Computed values

- CH2CNCH* dissociation to CHCNCH* + H* at the (111) surface of iridium: r2SCAN+rVV10//rev-vdW-DF2 (remark: the same calculation in rev-vdW-DF2 missed its lab check) activation barrier from the adsorbed reactant 0.30 eV
- surface reaction Ti(NH2)F2_ads → Ti(NH)F2_ads + H_ads on TiN(100), N/Ti termination: rev-vdW-DF2 (remark: this method missed its lab check) activation barrier from the adsorbed reactant 0.90 eV
- CH2CHCCH* → CHCHCCH* + H* on the Ni/Si-terminated NiSi(010) surface (lattice parameters b < a < c): optB88-vdW//rev-vdW-DF2 (remark: the same calculation in rev-vdW-DF2 missed its lab check) activation barrier from the adsorbed reactant 0.98 eV, energy of the transition state relative to the gas-phase reactant -2.34 eV
- CH3CHOH* dissociation to CH3CHO* + H* at the (110) surface of molybdenum: optB88-vdW//rev-vdW-DF2 (remark: the same calculation in rev-vdW-DF2 missed its lab check) activation barrier from the adsorbed reactant 0.64 eV
- the reaction cyclo[CH(SiH2)CHCHCHCH]* → (Cp)* + SiH2* on Si-terminated Mo3Si(110): RPBE//rev-vdW-DF2 activation barrier from the adsorbed reactant 0.23 eV
- CH3NCH2O* dissociation to CH3NCH2* + O* at the (111) surface of copper: r2SCAN+rVV10//rev-vdW-DF2 (remark: the same calculation in rev-vdW-DF2 missed its lab check) activation barrier from the adsorbed reactant 0.68 eV
- surface reaction HCO_ads → CO_ads + H_ads on RhAl(110), Al/Rh termination: r2SCAN+rVV10//rev-vdW-DF2 (remark: the same calculation in rev-vdW-DF2 missed its lab check) activation barrier from the adsorbed reactant 0.68 eV
- dissociation of adsorbed SiH3F into adsorbed SiH3 and an adsorbed F atom on Si-terminated IrSi(011) (axes b < a < c): rev-vdW-DF2 (remark: this method missed its lab check; it probably has a faster way to split) activation barrier from the adsorbed reactant 0.40 eV, energy of the transition state relative to the gas-phase reactant 0.11 eV